Calculated properties

| formula | case | theory | lowest calculated energy vs. the NN pair (charge +1, separation 3.57 Å) [eV] | lowest calculated energy vs. the NN pair (charge +1, separation 3.73 Å) [eV] | lowest calculated energy vs. the NN pair (charge +1, separation 3.92 Å) [eV] | lowest calculated energy vs. the NN pair (charge +1, separation 4.28 Å) [eV] | lowest calculated energy vs. the NN pair (charge +1, separation 4.52 Å) [eV] | lowest calculated energy vs. the NN pair (charge +1, separation 4.77 Å) [eV] |
|---|---|---|---|---|---|---|---|---|
| baddeleyite-type hafnium dioxide | Y_Hf-V_O | r2SCAN | 0.30 | 0.45 | 0.36 | 0.45 | 0.40 | 0.37 |